harmonic transition-state theory on optB88-vdW//rev-vdW-DF2 run on the reaction SiIN(C(CH3)(NCH(CH3)2))(CH(CH3)2)* → iPr-amd* + SiI* on Ni-terminated δ-Ni2Si(100) (axes b < a < c), iPr-amd: N,N'-diisopropylacetamidinate (remark: the same calculation in rev-vdW-DF2 missed its lab check on barriers; the surface itself rearranges; the barrier may be too low, as DFT didn't follow the whole path) finished: log10 of the forward rate constant in s⁻¹ (200 °C) = 3.7, log10 of the forward rate constant in s⁻¹ (300 °C) = 5.2, log10 of the forward rate constant in s⁻¹ (400 °C) = 6.2
harmonic transition-state theory on rev-vdW-DF2 run on surface reaction Si3H8(ads) + Cl(ads) → SiH3SiH2SiH2(ads) + HCl(ads) on Si-terminated hexagonal MoSi2(10-11) (remark: this method missed its lab check on barriers; a lower path, on which other bonds change too, may exist) finished: log10 of the forward rate constant in s⁻¹ (200 °C, per site at unit coverages) = -4.9, log10 of the forward rate constant in s⁻¹ (300 °C, per site at unit coverages) = -1.9, log10 of the forward rate constant in s⁻¹ (400 °C, per site at unit coverages) = 0.2
harmonic transition-state theory on r²SCAN+rVV10//rev-vdW-DF2 run on the reaction MoOCl4* → MoOCl3* + Cl* on Mo(321) precovered with 10.8 H per nm², 1.11 nm² cell (remark: the same calculation in rev-vdW-DF2 missed its lab check on clean surfaces' barriers; it may split as it lands; may be too fast, as any rise to the separated fragments isn't counted) finished: log10 of the forward rate constant in s⁻¹ (200 °C) = 12.9, log10 of the forward rate constant in s⁻¹ (300 °C) = 12.8, log10 of the forward rate constant in s⁻¹ (400 °C) = 12.8
harmonic transition-state theory on optB88-vdW//rev-vdW-DF2 run on surface reaction CCC_ads → C2_ads + C_ads over Ru(10-15) (remark: the same calculation in rev-vdW-DF2 missed its lab check on barriers) finished: log10 of the forward rate constant in s⁻¹ (200 °C) = 2.4, log10 of the forward rate constant in s⁻¹ (300 °C) = 4.2, log10 of the forward rate constant in s⁻¹ (400 °C) = 5.5, log10 of the backward rate constant in s⁻¹ (300 °C, per site at unit coverages) = -3.4
harmonic transition-state theory on optB88-vdW//rev-vdW-DF2 run on reaction HCl* → Cl* + H* on Mo/N-terminated β-Mo2N(001) (remark: the same calculation in rev-vdW-DF2 missed its lab check on barriers) finished: log10 of the forward rate constant in s⁻¹ (200 °C) = 11.4, log10 of the forward rate constant in s⁻¹ (300 °C) = 11.4, log10 of the forward rate constant in s⁻¹ (400 °C) = 11.5, log10 of the backward rate constant in s⁻¹ (300 °C, per site at unit coverages) = -5.0, log10 of the reaction probability per collision from the gas (300 °C) = 0.0
harmonic transition-state theory on RPBE//rev-vdW-DF2 run on the reaction CO* → C* + O* on Ir(111) finished: log10 of the forward rate constant in s⁻¹ (200 °C) = -24.5, log10 of the forward rate constant in s⁻¹ (300 °C) = -18.1, log10 of the forward rate constant in s⁻¹ (400 °C) = -13.6, log10 of the backward rate constant in s⁻¹ (300 °C, per site at unit coverages) = -2.6, log10 of the reaction probability per collision from the gas (300 °C) = -18.8
harmonic transition-state theory on RPBE//rev-vdW-DF2 run on reaction Al(CH3CH(CH2)CH3)* → Al* + CH3CH(CH2)CH3* on Al/Sc-terminated Al3Sc(111) precovered with 13.8 Al per nm², slab cell with a surface area of 1.16 nm² finished: log10 of the forward rate constant in s⁻¹ (200 °C) = 2.6, log10 of the forward rate constant in s⁻¹ (300 °C) = 4.3, log10 of the forward rate constant in s⁻¹ (400 °C) = 5.5, log10 of the backward rate constant in s⁻¹ (300 °C, per site at unit coverages) = 9.7
harmonic transition-state theory on rev-vdW-DF2 run on the reaction SiHN(CH3)2* → SiN(CH3)2* + H* on Ni/Si-terminated NiSi(111) (remark: this method missed its lab check on barriers) finished: log10 of the forward rate constant in s⁻¹ (200 °C) = 7.0, log10 of the forward rate constant in s⁻¹ (300 °C) = 8.1, log10 of the forward rate constant in s⁻¹ (400 °C) = 8.9, log10 of the backward rate constant in s⁻¹ (300 °C, per site at unit coverages) = 4.9
harmonic transition-state theory on RPBE//rev-vdW-DF2 run on Ti(CH3)Cl3(ads) + AlH2(ads) → Ti(CH3)Cl2(ads) + AlH2Cl(ads) on Al-terminated γ-TiAl(110) finished: log10 of the forward rate constant in s⁻¹ (200 °C, per site at unit coverages) = 8.7, log10 of the forward rate constant in s⁻¹ (300 °C, per site at unit coverages) = 9.4, log10 of the forward rate constant in s⁻¹ (400 °C, per site at unit coverages) = 9.9
harmonic transition-state theory on optB88-vdW//rev-vdW-DF2 run on Ti(NH2)Cl3(a) → Ti(NH2)Cl2(a) + Cl(a) on TiN(100)-N/Ti (remark: the same calculation in rev-vdW-DF2 missed its lab check on barriers) finished: log10 of the forward rate constant in s⁻¹ (200 °C) = 1.2, log10 of the forward rate constant in s⁻¹ (300 °C) = 3.4, log10 of the forward rate constant in s⁻¹ (400 °C) = 4.8, log10 of the backward rate constant in s⁻¹ (300 °C, per site at unit coverages) = 10.9
harmonic transition-state theory on RPBE//rev-vdW-DF2 run on SiClN(CH3)2* dissociation to SiN(CH3)2* + Cl* over Si-terminated TiSi(210) (lattice constants b < c < a) finished: log10 of the forward rate constant in s⁻¹ (200 °C) = 9.6, log10 of the forward rate constant in s⁻¹ (300 °C) = 10.1, log10 of the forward rate constant in s⁻¹ (400 °C) = 10.5, log10 of the backward rate constant in s⁻¹ (300 °C, per site at unit coverages) = 10.3
harmonic transition-state theory on r²SCAN+rVV10//rev-vdW-DF2 run on CH3CO* dissociation to CH3C* + O* at the (111) surface of copper (remark: the same calculation in rev-vdW-DF2 missed its lab check on barriers) finished: log10 of the forward rate constant in s⁻¹ (200 °C) = -4.4, log10 of the forward rate constant in s⁻¹ (300 °C) = -1.6, log10 of the forward rate constant in s⁻¹ (400 °C) = 0.4, log10 of the backward rate constant in s⁻¹ (300 °C, per site at unit coverages) = 5.0
harmonic transition-state theory on RPBE//rev-vdW-DF2 run on RuSi(110) (CsCl type, Ru/Si-terminated): cyclo[CH2CH2CH2CHCH]* → cyclo[CH2CH2CHCHCH]* + H* (remark: the reactant is unbound in this method, so this means little) finished: log10 of the forward rate constant in s⁻¹ (200 °C) = 2.3, log10 of the forward rate constant in s⁻¹ (300 °C) = 4.2, log10 of the forward rate constant in s⁻¹ (400 °C) = 5.5
harmonic transition-state theory on rev-vdW-DF2 run on Langmuir–Hinshelwood step acac(a) + N2H4(a) → Hacac(a) + NH2NH(a) over Ni(111), Hacac: acetylacetone (enol), acac: acetylacetonate (remark: this method missed its lab check on barriers) finished: log10 of the forward rate constant in s⁻¹ (200 °C, per site at unit coverages) = 8.5, log10 of the forward rate constant in s⁻¹ (300 °C, per site at unit coverages) = 9.2, log10 of the forward rate constant in s⁻¹ (400 °C, per site at unit coverages) = 9.6, log10 of the backward rate constant in s⁻¹ (300 °C, per site at unit coverages) = 8.7
harmonic transition-state theory on optB88-vdW//rev-vdW-DF2 run on formation of cyclo[CH2CH2CH2CH2CHCH]* and H* from cyclo[CH2CH2CH2CH2CH2CH]* on the Co(0001) facet (remark: the same calculation in rev-vdW-DF2 missed its lab check on barriers) finished: log10 of the forward rate constant in s⁻¹ (200 °C) = 9.8, log10 of the forward rate constant in s⁻¹ (300 °C) = 10.4, log10 of the forward rate constant in s⁻¹ (400 °C) = 10.8, log10 of the backward rate constant in s⁻¹ (300 °C, per site at unit coverages) = 6.8
harmonic transition-state theory on RPBE//rev-vdW-DF2 run on reaction Al(CH3CH(CH2)CH3)3* → Al(CH3CH(CH2)CH3)2* + CH3CH(CH2)CH3* on Al-terminated θ-CuAl2(001) precovered with 2.7 CH3CH(CH2)CH3 per nm², slab cell with a surface area of 1.83 nm² (remark: the layer rearranges into a higher form than its reference, and a lower one may exist; it may split as it lands; the search may have missed a lower arrangement of the layer; no saddle, as the path falls straight to the products; may be too fast, as any rise to the separated fragments isn't counted; the reactant is unbound in this method, so this means little) finished: log10 of the forward rate constant in s⁻¹ (200 °C) = 9.6, log10 of the forward rate constant in s⁻¹ (300 °C) = 10.2, log10 of the forward rate constant in s⁻¹ (400 °C) = 10.6
harmonic transition-state theory on RPBE//rev-vdW-DF2 run on the reaction Si3H8* → SiH3SiH2* + SiH3* on Si-terminated CoSi2(111) (remark: an adsorbed state has a lower form, perhaps behind a barrier; the reactant is unbound in this method, so this means little) finished: log10 of the forward rate constant in s⁻¹ (200 °C) = 1.8, log10 of the forward rate constant in s⁻¹ (300 °C) = 3.5, log10 of the forward rate constant in s⁻¹ (400 °C) = 4.8
harmonic transition-state theory on r²SCAN+rVV10//rev-vdW-DF2 run on reaction Pt(MeCp)(CH3)2* → Pt(CH3)2* + (MeCp)* on Si-terminated PtSi(011) (axes b < a < c) (remark: the same calculation in rev-vdW-DF2 missed its lab check on barriers; the barrier may be far too high, as the path may not begin at the reactant's lowest pose) finished: log10 of the forward rate constant in s⁻¹ (200 °C) = 6.0, log10 of the forward rate constant in s⁻¹ (300 °C) = 7.2, log10 of the forward rate constant in s⁻¹ (400 °C) = 8.1
harmonic transition-state theory on r²SCAN+rVV10//rev-vdW-DF2 run on splitting of Co(PF3)2* into Co(PF3)* + PF3* on the mixed aluminum/cobalt-terminated CoAl(110) surface (remark: the same calculation in rev-vdW-DF2 missed its lab check on barriers; the energy of spin polarization is rev-vdW-DF2's; may be too high, as its change with spin is borrowed; an earlier saddle may be higher; the saddle is mainly another motion than the bond's breaking; the slab's lower magnetic state isn't used) finished: log10 of the forward rate constant in s⁻¹ (200 °C) = 11.1, log10 of the forward rate constant in s⁻¹ (300 °C) = 11.4, log10 of the forward rate constant in s⁻¹ (400 °C) = 11.6, log10 of the backward rate constant in s⁻¹ (300 °C, per site at unit coverages) = 6.1
harmonic transition-state theory on RPBE//rev-vdW-DF2 run on reaction Ti(N(CH3)2)2* → Ti(CH3NCH2)(N(CH3)2)* + H* on Al-terminated Al3Ti(110) (remark: the barrier may be too low, as DFT didn't follow the whole path) finished: log10 of the forward rate constant in s⁻¹ (200 °C) = 7.6, log10 of the forward rate constant in s⁻¹ (300 °C) = 8.5, log10 of the forward rate constant in s⁻¹ (400 °C) = 9.0
harmonic transition-state theory on RPBE//rev-vdW-DF2 run on elementary step SiBrN(CH3)2* + * → SiN(CH3)2* + Br* on TaSi2(10-12) with Si termination finished: log10 of the forward rate constant in s⁻¹ (200 °C) = 8.5, log10 of the forward rate constant in s⁻¹ (300 °C) = 9.4, log10 of the forward rate constant in s⁻¹ (400 °C) = 10.0, log10 of the backward rate constant in s⁻¹ (300 °C, per site at unit coverages) = 4.6
harmonic transition-state theory on rev-vdW-DF2 run on reaction CoCp2* + H* → Co(Cp)* + CpH* on Co/Si-terminated CoSi(100) (remark: this method missed its lab check on barriers; the path may rise further; only an estimate, as no saddle converged) finished: log10 of the forward rate constant in s⁻¹ (200 °C, per site at unit coverages) = -4.3, log10 of the forward rate constant in s⁻¹ (300 °C, per site at unit coverages) = -1.2, log10 of the forward rate constant in s⁻¹ (400 °C, per site at unit coverages) = 0.9, log10 of the backward rate constant in s⁻¹ (300 °C, per site at unit coverages) = -16.6
harmonic transition-state theory on rev-vdW-DF2 run on formation of cyclo[C(CH3)CH2CH2CH2CH2]* and H* from cyclo[CH(CH3)CH2CH2CH2CH2]* on the Rh(211) facet (remark: this method missed its lab check on barriers) finished: log10 of the forward rate constant in s⁻¹ (200 °C) = 9.8, log10 of the forward rate constant in s⁻¹ (300 °C) = 10.2, log10 of the forward rate constant in s⁻¹ (400 °C) = 10.6, log10 of the backward rate constant in s⁻¹ (300 °C, per site at unit coverages) = 6.7, log10 of the reaction probability per collision from the gas (300 °C) = -0.1
harmonic transition-state theory on rev-vdW-DF2 run on cleavage of adsorbed SiIN(C(CH3)(NCH3))(CH3) into surface-bound N,N'-dimethylacetamidinate and SiI on the silicon-terminated (011) face of IrSi (axes chosen so that b < a < c), Me-amd: N,N'-dimethylacetamidinate (remark: this method missed its lab check on barriers) finished: log10 of the forward rate constant in s⁻¹ (200 °C) = 6.0, log10 of the forward rate constant in s⁻¹ (300 °C) = 7.2, log10 of the forward rate constant in s⁻¹ (400 °C) = 8.1